Relaxed structures from a DFT study of Ti(C6H6)2 adsorbed on Si-terminated C54-TiSi2(111) precovered with 8.8 Si per nm²

They can include metastable forms and reference structures, such as a clean host or a free molecule. Learned potentials proposed many of the starting structures, and made any amorphous part.

A slab (C12H12Si80Ti33), relaxed in rev-vdW-DF2 with the first 40 atoms held:
137
Lattice="13.9682 0 0 -5.9337 13.0041 0 0 0 27.5" pbc="T T F"
Si 10.981 0.555 6
Si 1.509 2.181 6
Si 6.006 3.806 6
Si 10.502 5.432 6
Si 1.03 7.057 6
Si 5.526 8.683 6
Si -3.946 10.308 6
Si 0.551 11.934 6
Si 8.08 1.548 6.934
Si -1.392 3.174 6.934
Si 3.104 4.799 6.934
Si 7.601 6.425 6.934
Si -1.871 8.05 6.934
Si 2.625 9.676 6.934
Si 7.122 11.301 6.934
Si -2.35 12.927 6.934
Ti 13.449 0.798 7.256
Ti 3.977 2.423 7.256
Ti 8.473 4.049 7.256
Ti -0.999 5.674 7.256
Ti 3.498 7.3 7.256
Ti 7.994 8.925 7.256
Ti -1.478 10.551 7.256
Ti 3.019 12.176 7.256
Ti 6.051 0.165 8.19
Ti 10.548 1.791 8.19
Ti 1.076 3.416 8.19
Ti 5.572 5.042 8.19
Ti 10.068 6.667 8.19
Ti 0.597 8.293 8.19
Ti 5.093 9.918 8.19
Ti -4.379 11.544 8.19
Si 1.948 1.04 8.512
Si 6.445 2.666 8.512
Si 10.941 4.291 8.512
Si 1.469 5.917 8.512
Si 5.965 7.542 8.512
Si -3.506 9.168 8.512
Si 0.99 10.793 8.512
Si 5.486 12.419 8.512
Si 8.518 0.418 9.448
Si 12.999 2.061 9.439
Si 3.539 3.673 9.425
Si 8.04 5.286 9.436
Si -1.432 6.941 9.419
Si 3.06 8.55 9.422
Si -1.932 11.806 9.416
Si 7.528 10.182 9.452
Si 4.323 1.293 9.711
Si 8.83 2.908 9.743
Si -0.642 4.553 9.688
Si 3.848 6.161 9.705
Si 8.333 7.77 9.694
Si -1.138 9.431 9.687
Si 3.378 11.033 9.725
Si 7.861 12.66 9.703
Si 10.896 0.651 10.615
Si 10.465 5.501 10.607
Si 1.426 2.249 10.662
Si 5.899 3.894 10.733
Si 0.946 7.131 10.668
Si 5.458 8.76 10.692
Si -4.054 10.369 10.665
Si 0.442 12.018 10.677
Ti 1.351 9.639 10.947
Ti 6.836 1.509 10.998
Ti 1.869 4.743 10.993
Ti 6.358 6.376 10.975
Ti -3.105 8.002 11.007
Ti -3.625 12.861 10.979
Ti 11.324 3.159 11.064
Ti 5.852 11.267 11.143
Ti 13.379 0.869 11.888
Ti -1.08 5.758 11.894
Ti 3.341 7.375 11.917
Ti 7.94 8.937 11.913
Ti -1.633 10.625 11.906
Ti 2.875 12.24 11.942
Ti 3.813 2.503 11.958
Ti 8.323 4.099 11.97
Si -0.173 3.405 12.134
Si 3.72 9.842 12.137
Si 4.782 0.154 12.195
Si 8.992 6.618 12.172
Si -0.594 8.303 12.196
Si 8.31 11.502 12.203
Si 4.336 5.085 12.252
Si 9.263 1.731 12.353
Si 11.151 0.003 13.045
Si 10.648 4.69 13.135
Si 5.611 7.745 13.094
Si 0.832 10.803 13.144
Si 1.847 1.048 13.196
Si 6.265 2.622 13.187
Si 1.4 5.973 13.165
Si -3.606 9.169 13.226
Si 7.102 0.381 13.5
Si 11.778 2.28 13.506
Si 2.087 3.686 13.546
Si 7.202 6.12 13.497
Si 1.71 8.598 13.536
Si -3.286 11.802 13.548
Si -2.631 6.985 13.595
Si 6.369 10.002 13.559
Si 4.362 11.095 14.119
Si 0.163 2.3 14.346
Si 4.447 3.836 14.295
Si -0.858 11.954 14.337
Si 9.349 3.119 14.414
Si -0.277 7.15 14.37
Si 8.688 10.387 14.388
Si 7.161 4.159 14.839
H 4.291 6.578 15.056
H 4.706 1.34 15.399
H 6.544 6.88 16.021
H 7.057 1.683 16.081
C 4.48 6.273 16.089
C 4.924 1.816 16.357
H 2.429 5.572 16.412
C 5.754 6.448 16.637
C 6.254 2.003 16.748
H 2.812 2.076 16.88
Ti 5.16 4.123 16.906
C 3.419 5.696 16.851
C 3.845 2.226 17.194
C 6.571 2.625 17.989
C 6.043 6.017 17.956
C 3.654 5.473 18.219
H 7.607 2.774 18.286
H 7.037 6.144 18.379
C 4.168 2.64 18.505
C 4.946 5.616 18.762
C 5.506 2.84 18.895
H 2.841 5.127 18.857
H 3.369 2.865 19.211
H 5.107 5.389 19.815
H 5.719 3.206 19.898

A slab (C12H12Si80Ti33), relaxed in rev-vdW-DF2 with the first 40 atoms held:
137
Lattice="13.9682 0 0 -5.9337 13.0041 0 0 0 27.5" pbc="T T F"
Si 10.981 0.555 6
Si 1.509 2.181 6
Si 6.006 3.806 6
Si 10.502 5.432 6
Si 1.03 7.057 6
Si 5.526 8.683 6
Si -3.946 10.308 6
Si 0.551 11.934 6
Si 8.08 1.548 6.934
Si -1.392 3.174 6.934
Si 3.104 4.799 6.934
Si 7.601 6.425 6.934
Si -1.871 8.05 6.934
Si 2.625 9.676 6.934
Si 7.122 11.301 6.934
Si -2.35 12.927 6.934
Ti 13.449 0.798 7.256
Ti 3.977 2.423 7.256
Ti 8.473 4.049 7.256
Ti -0.999 5.674 7.256
Ti 3.498 7.3 7.256
Ti 7.994 8.925 7.256
Ti -1.478 10.551 7.256
Ti 3.019 12.176 7.256
Ti 6.051 0.165 8.19
Ti 10.548 1.791 8.19
Ti 1.076 3.416 8.19
Ti 5.572 5.042 8.19
Ti 10.068 6.667 8.19
Ti 0.597 8.293 8.19
Ti 5.093 9.918 8.19
Ti -4.379 11.544 8.19
Si 1.948 1.04 8.512
Si 6.445 2.666 8.512
Si 10.941 4.291 8.512
Si 1.469 5.917 8.512
Si 5.965 7.542 8.512
Si -3.506 9.168 8.512
Si 0.99 10.793 8.512
Si 5.486 12.419 8.512
Si 8.521 0.418 9.442
Si 13.001 2.062 9.429
Si 3.54 3.678 9.422
Si 8.034 5.293 9.431
Si -1.43 6.941 9.419
Si 3.062 8.548 9.423
Si -1.94 11.807 9.414
Si 7.522 10.185 9.451
Si 4.318 1.299 9.704
Si -0.633 4.55 9.688
Si 3.855 6.161 9.711
Si 8.329 7.776 9.694
Si -1.139 9.435 9.686
Si 3.378 11.028 9.721
Si 7.858 12.667 9.71
Si 8.833 2.919 9.752
Si 10.892 0.645 10.614
Si 10.472 5.509 10.592
Si 1.432 2.256 10.67
Si 5.913 3.893 10.723
Si 0.95 7.132 10.668
Si 5.46 8.745 10.714
Si -4.061 10.377 10.662
Si 0.447 12.011 10.675
Ti 1.351 9.639 10.948
Ti 6.833 1.503 10.972
Ti 1.877 4.748 10.994
Ti 6.363 6.37 10.999
Ti -3.112 8.012 10.992
Ti -3.63 12.866 10.986
Ti 11.339 3.152 11.055
Ti 5.847 11.257 11.138
Ti 13.36 0.885 11.906
Ti 3.828 2.509 11.946
Ti -1.064 5.762 11.884
Ti 3.34 7.358 11.931
Ti 7.931 8.94 11.914
Ti -1.645 10.624 11.905
Ti 2.882 12.227 11.936
Ti 8.32 4.089 12.027
Si 3.713 9.827 12.134
Si 4.761 0.143 12.162
Si -0.158 3.421 12.151
Si 8.978 6.621 12.167
Si -0.589 8.31 12.195
Si 8.307 11.511 12.204
Si 9.277 1.717 12.339
Si 4.359 5.059 12.253
Si 5.231 12.96 13.043
Si 10.71 4.723 13.058
Si 1.838 1.053 13.205
Si 6.241 2.552 13.179
Si 1.398 5.957 13.184
Si 5.564 7.712 13.171
Si -3.621 9.186 13.211
Si 0.797 10.783 13.155
Si 7.063 0.338 13.408
Si 11.721 2.253 13.52
Si 7.182 6.112 13.51
Si -2.6 7.028 13.537
Si 1.708 8.593 13.543
Si 2.103 3.671 13.585
Si 6.351 9.976 13.566
Si -3.29 11.811 13.552
Si 4.343 11.072 14.127
Si 0.148 2.305 14.348
Si 4.523 3.835 14.33
Si -0.867 12.011 14.347
Si 9.553 3.14 14.421
Si -0.272 7.154 14.378
Si 8.672 10.39 14.388
Si 7.071 4.123 14.769
H 9.328 6.101 15.205
H 8.664 0.723 15.462
H 6.379 1.541 15.933
H 11.366 4.933 16.061
C 9.341 5.721 16.229
C 8.458 1.234 16.407
C 7.162 1.686 16.678
C 10.492 5.048 16.704
H 7.339 6.449 16.653
Ti 8.634 3.545 16.967
C 8.206 5.92 17.049
H 10.523 1.071 17.127
C 9.517 1.427 17.346
C 6.862 2.369 17.89
C 10.507 4.572 18.021
H 5.853 2.723 18.09
H 11.387 4.059 18.409
C 8.208 5.427 18.36
C 9.163 1.905 18.626
C 9.37 4.769 18.847
C 7.864 2.378 18.892
H 7.342 5.566 19.006
H 9.928 1.988 19.398
H 7.642 2.806 19.869
H 9.391 4.415 19.875

A slab (C12H12Si80Ti33), relaxed in rev-vdW-DF2 with the first 40 atoms held:
137
Lattice="13.9682 0 0 -5.9337 13.0041 0 0 0 27.5" pbc="T T F"
Si 10.981 0.555 6
Si 1.509 2.181 6
Si 6.006 3.806 6
Si 10.502 5.432 6
Si 1.03 7.057 6
Si 5.526 8.683 6
Si -3.946 10.308 6
Si 0.551 11.934 6
Si 8.08 1.548 6.934
Si -1.392 3.174 6.934
Si 3.104 4.799 6.934
Si 7.601 6.425 6.934
Si -1.871 8.05 6.934
Si 2.625 9.676 6.934
Si 7.122 11.301 6.934
Si -2.35 12.927 6.934
Ti 13.449 0.798 7.256
Ti 3.977 2.423 7.256
Ti 8.473 4.049 7.256
Ti -0.999 5.674 7.256
Ti 3.498 7.3 7.256
Ti 7.994 8.925 7.256
Ti -1.478 10.551 7.256
Ti 3.019 12.176 7.256
Ti 6.051 0.165 8.19
Ti 10.548 1.791 8.19
Ti 1.076 3.416 8.19
Ti 5.572 5.042 8.19
Ti 10.068 6.667 8.19
Ti 0.597 8.293 8.19
Ti 5.093 9.918 8.19
Ti -4.379 11.544 8.19
Si 1.948 1.04 8.512
Si 6.445 2.666 8.512
Si 10.941 4.291 8.512
Si 1.469 5.917 8.512
Si 5.965 7.542 8.512
Si -3.506 9.168 8.512
Si 0.99 10.793 8.512
Si 5.486 12.419 8.512
Si 8.518 0.418 9.447
Si 12.998 2.061 9.439
Si 3.538 3.673 9.425
Si 8.04 5.286 9.436
Si -1.433 6.941 9.419
Si 3.06 8.549 9.422
Si -1.932 11.805 9.416
Si 7.528 10.182 9.452
Si 4.323 1.293 9.71
Si 8.83 2.907 9.743
Si -0.643 4.553 9.688
Si 3.848 6.161 9.705
Si 8.334 7.77 9.695
Si -1.138 9.431 9.687
Si 3.378 11.033 9.725
Si 7.861 12.66 9.703
Si 10.895 0.65 10.616
Si 10.463 5.5 10.609
Si 1.426 2.249 10.662
Si 5.899 3.894 10.733
Si 0.946 7.131 10.668
Si 5.458 8.76 10.69
Si -4.054 10.369 10.665
Si 0.442 12.017 10.677
Ti 1.351 9.639 10.947
Ti 6.835 1.509 10.998
Ti 1.868 4.743 10.993
Ti 6.358 6.376 10.975
Ti -3.106 8.001 11.007
Ti -3.625 12.86 10.979
Ti 11.324 3.159 11.063
Ti 5.852 11.267 11.143
Ti 13.379 0.868 11.888
Ti -1.08 5.758 11.894
Ti 3.342 7.376 11.917
Ti 7.94 8.937 11.912
Ti -1.633 10.624 11.906
Ti 2.876 12.239 11.942
Ti 3.812 2.503 11.958
Ti 8.323 4.098 11.971
Si -0.173 3.404 12.133
Si 3.72 9.841 12.138
Si 4.781 0.153 12.195
Si 8.991 6.618 12.176
Si -0.595 8.303 12.196
Si 8.31 11.501 12.203
Si 4.335 5.084 12.251
Si 9.263 1.73 12.353
Si 11.151 0.003 13.045
Si 10.649 4.688 13.136
Si 5.613 7.745 13.092
Si 0.832 10.803 13.144
Si 1.847 1.048 13.194
Si 6.263 2.621 13.186
Si 1.401 5.973 13.165
Si -3.606 9.168 13.226
Si 7.102 0.38 13.499
Si 11.779 2.28 13.506
Si 2.084 3.685 13.543
Si 7.198 6.114 13.498
Si 1.709 8.597 13.537
Si -3.286 11.802 13.548
Si -2.631 6.984 13.596
Si 6.37 10.003 13.558
Si 4.362 11.094 14.12
Si 0.164 2.299 14.347
Si 4.444 3.835 14.293
Si -0.857 11.954 14.336
Si 9.348 3.115 14.415
Si -0.277 7.149 14.37
Si 8.688 10.387 14.388
Si 7.158 4.152 14.841
H 4.331 6.585 15.053
H 4.66 1.338 15.395
H 7.016 1.659 16.069
C 4.504 6.275 16.087
H 6.575 6.86 16.051
C 4.887 1.812 16.351
H 2.439 5.6 16.379
C 6.219 1.985 16.739
C 5.772 6.434 16.653
C 3.424 5.71 16.833
H 2.779 2.095 16.882
Ti 5.148 4.115 16.904
C 3.814 2.233 17.193
C 6.547 2.601 17.98
C 6.036 5.995 17.974
C 3.638 5.475 18.202
H 7.586 2.737 18.273
H 7.026 6.107 18.413
C 4.147 2.64 18.504
H 2.811 5.135 18.826
C 4.924 5.601 18.763
C 5.488 2.825 18.89
H 3.353 2.874 19.213
H 5.067 5.365 19.817
H 5.709 3.188 19.893

A slab (C12H12Si80Ti33), relaxed in rev-vdW-DF2 with the first 40 atoms held:
137
Lattice="13.9682 0 0 -5.9337 13.0041 0 0 0 27.5" pbc="T T F"
Si 10.981 0.555 6
Si 1.509 2.181 6
Si 6.006 3.806 6
Si 10.502 5.432 6
Si 1.03 7.057 6
Si 5.526 8.683 6
Si -3.946 10.308 6
Si 0.551 11.934 6
Si 8.08 1.548 6.934
Si -1.392 3.174 6.934
Si 3.104 4.799 6.934
Si 7.601 6.425 6.934
Si -1.871 8.05 6.934
Si 2.625 9.676 6.934
Si 7.122 11.301 6.934
Si -2.35 12.927 6.934
Ti 13.449 0.798 7.256
Ti 3.977 2.423 7.256
Ti 8.473 4.049 7.256
Ti -0.999 5.674 7.256
Ti 3.498 7.3 7.256
Ti 7.994 8.925 7.256
Ti -1.478 10.551 7.256
Ti 3.019 12.176 7.256
Ti 6.051 0.165 8.19
Ti 10.548 1.791 8.19
Ti 1.076 3.416 8.19
Ti 5.572 5.042 8.19
Ti 10.068 6.667 8.19
Ti 0.597 8.293 8.19
Ti 5.093 9.918 8.19
Ti -4.379 11.544 8.19
Si 1.948 1.04 8.512
Si 6.445 2.666 8.512
Si 10.941 4.291 8.512
Si 1.469 5.917 8.512
Si 5.965 7.542 8.512
Si -3.506 9.168 8.512
Si 0.99 10.793 8.512
Si 5.486 12.419 8.512
Si 8.518 0.418 9.447
Si 12.998 2.061 9.439
Si 3.539 3.673 9.425
Si 8.04 5.286 9.436
Si -1.433 6.941 9.419
Si 3.061 8.549 9.422
Si -1.931 11.805 9.416
Si 7.528 10.181 9.452
Si 4.323 1.293 9.71
Si 8.829 2.907 9.743
Si -0.643 4.553 9.688
Si 3.848 6.161 9.705
Si 8.333 7.77 9.695
Si -1.138 9.431 9.687
Si 3.378 11.033 9.725
Si 7.861 12.66 9.703
Si 10.895 0.65 10.616
Si 10.461 5.5 10.61
Si 1.426 2.248 10.662
Si 5.899 3.894 10.732
Si 0.946 7.131 10.668
Si 5.459 8.76 10.691
Si -4.054 10.369 10.665
Si 0.442 12.017 10.677
Ti 1.351 9.638 10.947
Ti 6.836 1.508 10.998
Ti 1.868 4.742 10.991
Ti 6.358 6.375 10.976
Ti -3.106 8.001 11.007
Ti -3.625 12.86 10.978
Ti 11.323 3.159 11.064
Ti 5.852 11.267 11.144
Ti 13.378 0.868 11.887
Ti -1.081 5.758 11.894
Ti 3.342 7.375 11.917
Ti 7.94 8.937 11.912
Ti -1.633 10.624 11.906
Ti 2.876 12.239 11.942
Ti 3.812 2.503 11.958
Ti 8.323 4.097 11.97
Si -0.174 3.403 12.133
Si 3.72 9.841 12.137
Si 4.781 0.153 12.196
Si 4.334 5.085 12.249
Si 8.989 6.618 12.181
Si -0.595 8.303 12.196
Si 8.31 11.501 12.203
Si 9.262 1.729 12.354
Si 11.151 0.003 13.045
Si 10.647 4.687 13.137
Si 5.613 7.744 13.095
Si 0.833 10.802 13.142
Si 1.847 1.047 13.194
Si 6.264 2.62 13.186
Si 1.401 5.973 13.164
Si -3.606 9.168 13.226
Si 7.102 0.379 13.501
Si 11.779 2.28 13.506
Si 2.082 3.685 13.54
Si 7.194 6.11 13.502
Si 1.709 8.597 13.536
Si -3.286 11.802 13.547
Si -2.632 6.984 13.596
Si 6.37 10.002 13.559
Si 4.362 11.094 14.119
Si 0.163 2.298 14.346
Si 4.443 3.834 14.288
Si -0.857 11.95 14.335
Si 9.343 3.116 14.415
Si -0.277 7.149 14.369
Si 8.689 10.388 14.388
Si 7.151 4.149 14.847
H 4.328 6.582 15.056
H 4.694 1.336 15.356
H 7.027 1.663 16.104
C 4.487 6.265 16.09
H 6.561 6.843 16.078
C 4.888 1.801 16.323
H 2.419 5.591 16.356
C 5.75 6.416 16.67
C 6.207 1.978 16.753
H 2.762 2.058 16.79
C 3.399 5.698 16.821
Ti 5.118 4.1 16.902
C 3.785 2.203 17.136
C 6.49 2.586 18.008
C 5.999 5.969 17.992
C 3.597 5.454 18.191
H 7.518 2.727 18.337
H 6.984 6.077 18.442
C 4.072 2.603 18.457
H 2.764 5.112 18.804
C 4.877 5.575 18.767
C 5.4 2.796 18.886
H 3.254 2.825 19.142
H 5.009 5.335 19.821
H 5.585 3.151 19.899
